Computed values

Calculations on a free-standing (201) film of 8 cation layers cut from antipolar orthorhombic (Pbca) Hf0.5Zr0.5O2 (indexed on a 10.0 × 5.2 × 5.1 Å cell, Hf and Zr in alternate planes, with 6 H2O taken up on each face per 75 Å² cell) with r²SCAN+rVV10 (remark: not checked against measurements; some molecules are loosely bound and turn easily; sensitive to the arrangement of H) yield a change from the bulk in the spacing between cation layers 1 and 2 (counted from the face with the higher vacuum level) of -6.0 %, a change from the bulk in the spacing between cation layers 2 and 3 (counted from the face with the higher vacuum level) of 2.7 %, a change from the bulk in the spacing between cation layers 3 and 4 (counted from the face with the higher vacuum level) of -0.6 %, a change from the bulk in the spacing between cation layers 4 and 5 (counted from the face with the higher vacuum level) of 0.7 %, a change from the bulk in the spacing between cation layers 5 and 6 (counted from the face with the higher vacuum level) of -0.7 % and a change from the bulk in the spacing between cation layers 6 and 7 (counted from the face with the higher vacuum level) of 2.5 %.

Calculations on the reaction MoCp2Cl2* → Mo(cyclo[CCHCHCHCH])CpCl2* + H* on Mo(110) precovered with 6.8 Cl per nm² (1.75 nm² cell) with harmonic transition-state theory on r²SCAN+rVV10//rev-vdW-DF2 (remark: the same calculation in rev-vdW-DF2 missed its lab check on clean surfaces' barriers; an adsorbed state may be short-lived; may be too fast, as any rise to the separated fragments isn't counted) yield a log10 of the forward rate constant in s⁻¹ (200 °C) of 5.5, a log10 of the forward rate constant in s⁻¹ (300 °C) of 6.7 and a log10 of the forward rate constant in s⁻¹ (400 °C) of 7.5.

Calculations on Mg_Si at the Si core of the basal-plane 30° Shockley partial dislocation in hexagonal SiC in P63mc (4H polytype, Burgers vector 1/3⟨1-100⟩, line along ⟨11-20⟩, glide plane (0001), core structure: glide set, with its core atoms paired along the line, one defect per 12.3 Å of line) with DFT (r2SCAN) (remark: this method missed its lab check in Si) yield a binding energy to the dislocation (positive if they attract, Fermi level 0.44 eV above the valence band) of 2.58 eV and a binding energy to the dislocation (positive if they attract, Fermi level 2.44 eV above the valence band) of 0.76 eV.

Calculations on an In atom (bonded to 5 O; 3.89 Å from the defect) at an O vacancy (charge 0; the missing O was bonded to 2 In and 1 Ga; nearest metals In at 1.5 Å, In at 2.0 Å, Ga at 2.1 Å, Ga at 3.2 Å and Zn at 3.4 Å) in amorphous In-Ga-Zn oxide (In:Ga:Zn = 2:1:2) with DFT (r2SCAN) (remark: not checked against measurements; a learned potential made the glass; with the core hole its sign may differ) yield an initial-state In 1s binding-energy shift (relative to its element's mean in the defect-free film) of 0.03 eV and an initial-state In 1s binding-energy shift (relative to the same atom without the defect) of 0.19 eV.

Calculations on an O atom (neighbours In at 2.12 Å (which has 5 O), In at 2.13 Å (5 O), Ga at 2.20 Å (5 O), In at 2.38 Å (6 O); 2.22 Å from the defect) at an O vacancy (charge +2; the missing O was bonded to 4 In; nearest metals In at 2.2 Å, In at 2.3 Å, In at 2.3 Å, In at 2.5 Å and In at 3.6 Å) in a-In-Ga-O (cation ratio In:Ga = 2:1) with r²SCAN with half a core hole (remark: such values missed their lab check; a learned potential made the glass) yield a shift of the onset of the O K-edge absorption (relative to the same atom without the defect) of -0.01 eV and a shift of the centroid of the O K-edge absorption (relative to the same atom without the defect) of -1.04 eV.

With DFT (r2SCAN), we obtain for F on O's site next to Sc on Hf's site in monoclinic HfO2 in P21/c (charge 0, on the O site with 3 Hf at 2.04 to 2.14 Å, atom: Hf with 6 O at 2.03 to 2.22 Å and 1 F at 2.13 Å, 2.1 Å from the defect) a Bader charge of Hf (ground state) of 2.65 e and a change in the Bader charge of Hf (from the perfect crystal) of 0.00 e.

Calculations on lanthanum-doped ZrO2 in the polar Pca2_1 phase, La on 6.25% of cation sites with compensating V_O on 1.56% of O sites ((111) film at +1% biaxial strain, one quasi-random Zr30La2O63 cell, uniform polarization reversal with oxygen crossing the cation planes, through Pbcm) with r²SCAN+rVV10 (remark: not checked against measurements) yield a switching barrier of 129.4 meV per formula unit, an energy of the reversed state relative to the start, with the dopants left in place of 2.7 meV per formula unit, a spontaneous polarization (half the charge switched along c) of 67.0 μC/cm² and a spontaneous polarization (normal to the film) of 38.5 μC/cm².

Calculations on O penetration into Ru(10-11) (the most weakly bound atom of an adsorbed layer of 10.6 O atoms/nm² (7 per cell), with the others left on the surface, from its most stable site up to 2.15 Å deep to that 2.15 to 4.3 Å deep) with BEEF-vdW on rescaled rev-vdW-DF2 geometries (remark: not checked against measurements; a host atom moved far off its site) yield an overall barrier (without zero-point energy) of 2.00 eV.